First-principles data

[PBE+D3(BJ)] trigonal titanium tin selenide (TiSnSe4) (space group P-3m1, #164), niobium-for-titanium substitution (Nb_Ti), +1% biaxial strain in the (0001) plane, 1/4 doping: lattice constant a = 3.717 Å, lattice constant c = 11.83 Å, mean distance from the doped site to its 6 nearest neighbours = 2.628 Å, change in volume per atom = 0.635 %
[DFT-PBEsol] rock-salt tin monophosphide (space group Fm-3m, #225): lattice constant a = 5.516 Å; vs observed: a = 5.536 Å (NaCl type, high-pressure phase quenched to ambient, powder X-ray diffraction)
[DFT-r2SCAN] Cs3AgO (space group P63/mmc): lattice constant a = 8.089 Å, lattice constant c = 7.196 Å, density = 4.256 g/cm³, mean distance to the nearest neighbour = 3.073 Å, mean distance from Ag to its 12 nearest neighbours = 4.210 Å
[DFT-PBE] monoclinic magnesium zinc oxide (Mg4ZnO5) (space group C2/m, #12): lattice constant a = 10.01 Å, lattice constant b = 3.021 Å, lattice constant c = 7.393 Å
[DFT-PBE] InGaO3 (space group P63/mmc), Ge substituting for Ga, 1 in 6: lattice constant a = 3.388 Å, lattice constant c = 12.21 Å, mean distance from the doped site to its 5 nearest neighbours = 1.900 Å, change in volume per atom = 1.095 %
[DFT-PBEsol] orthorhombic GeO8Si3 (space group Immm, #71): lattice constant a = 5.472 Å, lattice constant b = 5.990 Å, lattice constant c = 6.037 Å
[DFT-PBEsol] Hf, (10-10) film, about 11 Å thick: lattice constant a = 3.157 Å, lattice constant b = 4.989 Å, mean distance to the nearest neighbour = 3.052 Å, height between the outermost atoms = 8.906 Å
[DFT-PBE] trigonal As5In6P (space group P3m1, #156): lattice constant a = 4.328 Å, lattice constant c = 21.36 Å